Compound	System	Theory	Remark	Vertical level above valence band of Si0.75Ge0.25 (charge +1 to 0) [eV]	Relaxation energy after the vertical transition (charge +1 to 0) [eV]	Vertical level above valence band of Si0.75Ge0.25 (charge 0 to +1) [eV]	Relaxation energy after the vertical transition (charge 0 to +1) [eV]	Mass-weighted displacement ΔQ between the charge states (+1/0) [amu^½ Å]
N on Si's site near the interface of pseudomorphic Si0.75Ge0.25 on Si(001)	Si0.75Ge0.25 side of interface 1, d = 0.3 Å, NN = 1 Ge + 3 Si	HSE	one site in one model; this method missed its lab check	0.21	0.17	-0.15	0.19	1.9